cubic Mg2AgZn (space group Fm-3m), neutral Zn_Mg center, periodic cell with 32 atoms | PBE | mean outward relaxation of the nearest neighbours around the defect -0.066 angstrom | maximum atomic displacement in the host lattice 0.079 angstrom
CuPt-type In0.5Al0.5P, (11-20) slab, 4.0 Å thick film | HSE06@PBE | conduction band minimum below the vacuum level 3.40 eV
rhombohedral InGaSeTe (space group R3m), free-standing 2D crystal, 2 ML | LDA | cleaving energy 0.19 J m⁻²
orthorhombic LaSO (space group Cmce), (110) slab, 13.4 Å thick film | rSCAN (remark: doubtful: it includes the strain energy of another functional's geometry) | surface energy 0.97 J m⁻²
tetragonal AlGa2BP4 (space group P-42m) | LDA | enthalpy of formation -0.31 eV per atom
δ-WN (space group P-6m2), (11-20) surface, 5.7 Å film | r2SCAN | electron work function 4.59 eV; vs experiment: WN (phase not stated): work function = 5 eV (capacitor top electrode material)
orthorhombic ordered Ga0.25Sc0.75N (space group Cmmm) | PBE | atomic volume 11.2 Å^3/atom
thortveitite-type magnesium pyroarsenate, P_As center, sublattice concentration 1/6 | WC (remark: doubtful: it includes the strain energy of another functional's geometry) | ΔE_sub -4.36 eV
hexagonal TiNbInC (space group P-6m2), (11-20) slab, 7.9 Å thick film | PBEsol | density of electronic states g(E) within roughly 0.2 eV on either side of the Fermi level 0.550 states/eV per atom
rock-salt LuSe (space group Fm-3m) | PBE | a-axis lattice constant 5.615 angstrom | density ρ 9.530 g/cm^3 | avg. NN distance r_NN 2.807 angstrom | shortest interatomic distance 2.807 angstrom; vs experiment: a = 5.572 Å (NaCl type, 298 K)
trigonal In2GaAlSb4 (space group P3m1), (11-20) slab, 8.9 Å thick film | PBEsol | E_vac − E_VBM 4.87 eV
hexagonal TiW2CN2 (space group P-6m2), (11-20) slab, 8.6 Å thick film | PBEsol | density of electronic states g(E) within roughly 0.2 eV on either side of the Fermi level 0.522 states/eV per atom